First-principles data

At the WC level, MgMoN2 (P63/mmc) (remark: doubtful: it includes the strain energy of another functional's geometry) shows a ΔE_f of -1.03 eV per atom.
At the hybrid DFT (HSE06) level, HfNb₃Mo₂N₆ (P3m1, No. 156) shows a ΔE_f of -0.90 eV per atom.
According to hybrid DFT (HSE06), TiRuCu₄ (F-43m, No. 216) has a ΔE_f of 0.03 eV per atom.
At the SevenNet-0+D3(BJ) (machine-learned potential) level, ordered Sr₀.₅Ca₀.₅SnO₃ (Imm2, No. 44) shows a ΔE_f of -2.39 eV per atom.
At the SCAN+rVV10 level, ordered Hg₀.₇₅Zn₀.₂₅Se₀.₂₅Te₀.₇₅ (R3m, No. 160) (remark: doubtful: it includes the strain energy of another functional's geometry) shows a ΔE_f of -0.20 eV per atom.
According to DFT (r2SCAN), TiAu₅ (Cmmm, No. 65) has a ΔE_f of -0.18 eV per atom.
According to hybrid DFT (HSE06), YNiZn4 (P-6m2) (remark: doubtful: it includes the strain energy of another functional's geometry) has a ΔE_f of -0.36 eV per atom.
According to AM05, ordered AuNiAs₀.₅P₀.₅ (P4mm, No. 99) (remark: doubtful: it includes the strain energy of another functional's geometry) has a ΔE_f of -0.09 eV per atom.
At the r²SCAN+D3(BJ) level, HfSnS₂Te₂ (P3m1, No. 156) shows a ΔE_f of -0.76 eV per atom.
According to DFT (LDA), inverse perovskite Sc₃AlC has a ΔE_f of -0.63 eV per atom.
At the MACE-MPA-0 (machine-learned potential) level, ordered Mg₀.₇₅Cd₀.₂₅O (Imm2, No. 44) shows a ΔE_f of -2.32 eV per atom.
According to r²SCAN+SOC, Sr₂CuGa (R3m, No. 160) has a ΔE_f of -0.28 eV per atom.
At the DFT-PBEsol level, Au₂CaGeSe₂Te₂ (C2, No. 5) (remark: doubtful: the cells may differ in a second way, such as a distortion that only some of them made, so their differences needn't come from the stated change) shows a ΔE_f of -0.44 eV per atom.
At the hybrid DFT (HSE06) level, MoAl3 (P63/mmc) shows a ΔE_f of -0.13 eV per atom.
At the DFT (r2SCAN) level, Ca₂SnO₄ (Pbam, No. 55) shows a ΔE_f of -2.73 eV per atom.
At the hybrid DFT (HSE06) level, ordered Zr₀.₅Ti₀.₅MoSi (P4mm, No. 99) shows a ΔE_f of -0.61 eV per atom.
According to DFT-PBEsol, ordered Sc₀.₅Ga₀.₅N (Cm, No. 8) has a ΔE_f of -1.11 eV per atom.
According to BLYP, YZrZnCd (I4/mmm) has a ΔE_f of -0.21 eV per atom.
At the DFT (r2SCAN) level, In2Ga2As3P (C2) shows a ΔE_f of -0.42 eV per atom.
According to DFT (LDA), TeOF₂ (Pca2₁, No. 29) (remark: doubtful: it includes the strain energy of another functional's geometry) has a ΔE_f of -1.90 eV per atom.
According to DFT-PBEsol, ordered In₀.₂₅Ga₀.₅Al₀.₂₅Sb (R3m, No. 160) has a ΔE_f of -0.09 eV per atom.
At the WC level, RhAl₃S₆ (R-3, No. 148) shows a ΔE_f of -0.92 eV per atom.
At the DFT-PBEsol level, BaReF₆ (R-3, No. 148) shows a ΔE_f of -2.75 eV per atom.
According to DFT-PBEsol, TaAg₂Cu₃ (P4mm, No. 99) has a ΔE_f of 0.13 eV per atom.
According to DFT (r2SCAN), ordered Mg₀.₂₅Zn₀.₇₅S₀.₅Se₀.₂₅Te₀.₂₅ (Pm, No. 6) has a ΔE_f of -0.93 eV per atom.
At the DFT (r2SCAN) level, In2AlGaSe4 (P1) shows a ΔE_f of -0.66 eV per atom.
At the PET-OMAD-S (machine-learned potential) level, Cd2Zn3S4Se (R3m) shows a ΔE_f of -0.70 eV per atom.
At the DFT-PBEsol level, Ca2SeH2 (I4/mmm) shows a ΔE_f of -1.16 eV per atom.
According to DFT (LDA), MgSbSe₂Br (C2/m, No. 12) (remark: doubtful: it includes the strain energy of another functional's geometry) has a ΔE_f of -0.90 eV per atom.
According to DFT (LDA), ordered CdSiP₁.₅As₀.₅ (C2, No. 5) has a ΔE_f of -0.18 eV per atom.
According to r²SCAN+SOC, Ta₆Cd₃Ag (Amm2, No. 38) has a ΔE_f of 0.17 eV per atom.
According to rVV10, Sn₂HfSiS₂Se₆ (Cm, No. 8) has a ΔE_f of -0.53 eV per atom.